First-principles data

amorphous oxide with a metal composition of In:Ga:Zn = 1:4:1, In atom (bonded to 5 O; 3.82 Å from the defect) at an O vacancy holding two H (charge 0; as two H on metals; the missing O was bonded to 1 In, 1 Ga and 2 Zn; nearest metals Zn at 1.9 Å, Zn at 2.0 Å, In at 2.2 Å, Ga at 2.3 Å and Ga at 3.6 Å) by r2SCAN (remark: not checked against measurements; a learned potential made the glass; includes a lasting rearrangement of the glass; with the core hole its sign may differ) -> initial-state In 1s binding-energy shift (relative to its element's mean in the defect-free film) -0.41 eV, initial-state In 1s binding-energy shift (relative to the same atom without the defect) 0.03 eV
substitutional Ge on an Ga site with added H near the amorphous HfO2/amorphous InGaZnO4 interface, d_int = 2.9 Å (in a-InGaZnO4, from interface #1) by HISS (remark: one site in one model; a metastable level in HSE06; the glass itself may hold the carrier; includes a wider rearrangement of the stack; the same calculation in HSE06 missed its lab check) -> transition level above valence band of amorphous InGaZnO4 (+1/0) 3.04 eV
(101) face of alpha-cristobalite SiO2 carrying 4.9 hydroxyls per square nanometre as single silanols, O atom (in C3H9O4Si; bonded to 2 O) of the adsorbed product of the step O-SiHMe(OEt)* + O3 → O-SiMe(OEt)(OOOH)* (earlier: SiHMe(OEt)2 binds at O-H and loses OEt as EtOH), θ = 0.61 nm⁻² by HSE06 ΔSCF on r2SCAN+rVV10 geometries (remark: its lab check passed, but had no case like this; the product may have lower forms; less sure, as electrons probably drifted into a level that the hole pulls down) -> core-level O 1s binding energy (from the vacuum level of the adsorbate-free surface, calibrated to one measured line) 541.33 eV, core-level O 1s binding-energy shift (relative to the substrate's own line) 3.38 eV
zincblende Ge0.5Si0.5, Fe_Si center, ordered structure, charge state -2, 4 unpaired electrons, free-carrier scattering neglected, defect concentration 1 × 10²⁰ cm⁻³ by PBEsol (partly with r2SCAN force constants) + T-matrix and Boltzmann transport (remark: the same calculation in r2SCAN missed its lab check on dopants that give free carriers; leaves out scattering by the defect's spin or reorientation; the real, disordered material conducts heat much less well; sensitive to a small gap between the defect's levels) -> mean phonon-defect scattering rate from the mass change alone (0.5 THz) 0.0018 ns⁻¹, mean phonon-defect scattering rate from the mass change alone (1 THz) 0.032 ns⁻¹, mean phonon-defect scattering rate from the mass change alone (1.5 THz) 0.22 ns⁻¹, mean phonon-defect scattering rate from the mass change alone (2 THz) 1.5 ns⁻¹, mean phonon-defect scattering rate from the mass change alone (3 THz) 8.6 ns⁻¹, mean phonon-defect scattering rate from the mass change alone (4 THz) 5.2 ns⁻¹
bare tetragonal SrTiO3(001), TiO2-ended, etch step PF3(g) → F (on 1 Ti) + PF2 (on 1 O and 1 Ti) (PF3 breaking its P-F bond), 1.21 nm² cell by rev-vdW-DF2//r2SCAN+rVV10 (remark: not checked against measurements) -> adsorption energy before reaction (negative if bound) -0.48 eV, reaction energy (from the separated reactants to the product) -1.87 eV
amorphous oxide with a metal composition of In:Ga:Zn = 3:2:1, O atom (bonded to 2 In and 1 Ga; to 2 In, 1 Ga and 1 Zn without the defect; 1.80 Å from the defect) at interstitial H (charge -1; as a hydroxyl; nearest metals Zn at 2.4 Å, Ga at 2.4 Å, Ga at 2.5 Å, Ga at 2.7 Å and In at 2.9 Å) by HSE06 on r2SCAN geometries (remark: such values missed their lab check; a learned potential made the glass; metals trap two of the electrons, and in HSE06 such forms are almost never as stable as charge +1; includes a lasting rearrangement of the glass) -> quadrupole coupling C_Q of ¹⁷O -3.89 MHz
molybdenum monophosphide in P-6m2, V_Mo–B complex, B coordination: 3 P + 3 Mo by r2SCAN -> Bader charge of B -0.07 e, Bader volume of B 7.7 Å³
o-hafnium dioxide in Pca21, Sc_Hf–Zr_Hf pair, charge 0, spin 1/2, about C1 symmetry, nucleus: Hf with 7 O at 2.03 to 2.24 Å, 2.24 Å from the atom with the most spin by r2SCAN on HSE06 geometries (remark: the electron may be partly the host's own; the isotropic part lacks core polarization) -> isotropic ¹⁷⁷Hf hyperfine coupling a -15.0 MHz, axial ¹⁷⁷Hf hyperfine coupling b (A∥ = a + 2b) 0.25 MHz
Ti_Si–H complex near the interface of HfO2/SiO2 on Si0.75Ge0.25(001) strained to Si, distance into Si0.75Ge0.25 from interface 1: 3.2 Å (upper (001) face of Si0.75Ge0.25, SiO2 overlayer) by HSE06 (remark: one site in one model; shallow levels aren't counted; the passivant doesn't stay bonded at the defect; includes a wider rearrangement of the stack) -> stable charge with the Fermi level at the VBM of Si0.75Ge0.25 1 e, stable charge with the Fermi level at the CBM of Si0.75Ge0.25 -1 e
ordered Mg0.5Zn0.5Se in P-4m2, As_Se center, atomically ordered alloy, each species in equilibrium with its pure elemental phase by HSE06 (remark: not checked against measurements) -> formation energy with Fermi level in mid gap 2.46 eV, most stable charge with Fermi level in mid gap -1 e, formation energy with Fermi level at valence band top (charge +4) 1.68 eV, formation energy with Fermi level at valence band top (charge +3) 1.75 eV, formation energy with Fermi level at valence band top (charge +1) 2.27 eV, formation energy with Fermi level at valence band top (charge 0) 2.71 eV
2H-WS2 (P63/mmc) with Te on 6.25% of the S sites (2.3×10²¹ cm⁻³), bulk layered crystal, periodic array of neutral dopants, at the undoped r2SCAN+rVV10 lattice, no spin-orbit coupling by HSE06 on r2SCAN+rVV10 geometries (remark: not checked against measurements) -> energy of the conduction valley at 0.25 of the way from K to H relative to the band edge (undoped host) 0.125 eV, change on doping in the energy of the conduction valley at 0.25 of the way from K to H relative to the band edge 0.179 eV
CH3CH(CH3)OH adsorbed on Mo(110) precovered with 2.3 acac per nm², 1.75 nm² cell, acac: acetylacetonate by rev-vdW-DF2 (remark: the layer has a lower arrangement that the search missed) -> net Bader charge on the adsorbate -0.03 e, work function change on adsorption -0.35 eV, highest harmonic wavenumber of the adsorbate 3313 cm-1
substitutional Cu on an Ga site with added H near the amorphous SiO2/amorphous InGaZnO4 interface, d_int = 2.8 Å (in a-InGaZnO4, from interface #1) by HSE06 (remark: one site in one model) -> net spin moment (charge state -1) 0.00 μB
dual cation-doped m-Hf0.5Zr0.5O2 (P21/c) with La on 6.25% and Ce on 3.12% of cation sites and charge-compensating vacancies on 1.56% of O sites, no applied stress, one SQS realization with cell contents Zr15Hf14La2CeO63 by LDA (remark: not checked against measurements) -> energy relative to the polar Pca21 phase -10.9 meV per formula unit
clean hexagonal La2O3(0001), S atom (bonded to H and C, and to La of the surface) of intact adsorbed EtSH, θ = 0.83 nm⁻² by r2SCAN ΔSCF on r2SCAN+rVV10 geometries (remark: not checked against measurements; at best metastable, as a reacted form is lower; a little less sure, as it converged slowly) -> core-level S 2p3/2 binding-energy shift (relative to S bonded to H and C in gaseous EtSH) -0.65 eV, final-state (screening) part of the S 2p3/2 shift (relative to S bonded to H and C in gaseous EtSH) -1.27 eV
amorphous oxide of In and Zn in the atomic ratio 1:3, O atom (bonded to 1 In and 3 Zn; 2.55 Å from the defect) at an O vacancy with one H 3.5 Å away (charge -1; as H on metal; the missing O was bonded to 1 In and 3 Zn; the metals nearest to the vacant site are Zn at 1.5 Å, Zn at 2.0 Å, Zn at 2.1 Å, In at 2.1 Å and In at 3.5 Å) by r2SCAN (remark: such values missed their lab check; a learned potential made the glass; it may ionize in a larger cell; metals trap two of the electrons, and in HSE06 such forms are almost never as stable as charge +1) -> quadrupole coupling C_Q of ¹⁷O 3.07 MHz, field-gradient asymmetry η 0.57
amorphous In-Ga oxide (In:Ga = 2:1), O atom (bonded to 2 In and 1 Ga; 2.90 Å from the defect) at interstitial H (charge -1; as a hydroxyl; nearest metals In at 2.1 Å, In at 2.4 Å, In at 2.4 Å, In at 2.7 Å and In at 2.8 Å) by r2SCAN (remark: such values missed their lab check; a learned potential made the glass; the structure isn't a minimum in HSE06; it may ionize in a larger cell; metals trap two of the electrons, and in HSE06 such forms are almost never as stable as charge +1) -> quadrupole coupling C_Q of ¹⁷O 3.98 MHz, field-gradient asymmetry η 0.38
Mg at the (21-31) twin boundary in hcp Ru, solute on the Ru site 0.2 Å away from the interface plane, boundary area of 0.93 nm² per solute atom by r2SCAN (remark: this method missed its lab check) -> segregation energy from a substitutional site in bulk Ru (negative if bound) -0.85 eV
reaction Al(N(CH3)2)(dmap)* → Al(N(CH3)2)* + dmap* on Al/Cu-terminated η2-CuAl(001) (axes b < c < a), dmap: 1-dimethylamino-2-propoxide by RPBE//rev-vdW-DF2 (remark: this method puts whole depositions too far uphill) -> reaction energy (each species adsorbed separately) 0.41 eV
MeCpH-forming step cyclo[C(CH3)CH2CH2CHCH]* → MeCpH* + H* on Rh (100), MeCpH: 1-methylcyclopentadiene by harmonic transition-state theory on rev-vdW-DF2 (remark: this method missed its lab check on barriers) -> log10 of the forward rate constant in s⁻¹ (200 °C) 11.6, log10 of the forward rate constant in s⁻¹ (300 °C) 11.8, log10 of the forward rate constant in s⁻¹ (400 °C) 11.9, log10 of the backward rate constant in s⁻¹ (300 °C, per site at unit coverages) 6.6
saturated GaN(10-10) with one Ga–NH2 bond per topmost Ga and one N–H bond per topmost N, band of the rock of NH2 bonded to Ga (2 modes per cell) at the reacting site before the step N-H* + SiMe3(NMe2) → N-SiMe3* + HNMe2, cell area 1.0 nm² by r2SCAN+rVV10 (remark: not checked against measurements) -> infrared intensity (per cell, field normal to the surface) 0.7 km/mol
amorphous oxide of Ga and Zn in the atomic ratio 5:1, Zn atom (bonded to 5 O at 1.92 to 2.22 Å), defect-free, melt-quenched sample 3 by HSE06 on r2SCAN geometries (remark: such values missed their lab check; a learned potential made the glass) -> quadrupole coupling C_Q of ⁶⁷Zn -20.6 MHz
InAlP2 (P-4m2) with S on 6.25% of the P sites (1.4×10²¹ cm⁻³), ordered alloy, periodic array of neutral dopants, at the undoped r2SCAN lattice, no spin-orbit coupling by r2SCAN (remark: not checked against measurements) -> shift on doping of the lowest level into which the conduction band edge splits -0.228 eV, spectral weight of the lowest level into which the conduction band edge splits 38 %, shift on doping of the second-lowest level into which the conduction band edge splits 0.036 eV, spectral weight of the second-lowest level into which the conduction band edge splits 50 %, shift on doping of the third-lowest level into which the conduction band edge splits 0.088 eV, spectral weight of the third-lowest level into which the conduction band edge splits 9 %
bare amorphous Al2O3, one impact of a neutral 15 eV Ar atom, incident normally, aim point 0.1 Å from the uppermost atom, O, path passing top-level O at 0.10 Å and Al 0.5 Å below the top at 1.49 Å, slab at 0 K by RPBE on r2SCAN geometries (remark: not checked against measurements; one trajectory, not a mean; a learned potential made the glass) -> lasting energy change (of the relaxed slab and whatever left it, at rest, over the untouched slab and the free projectile) 1.95 eV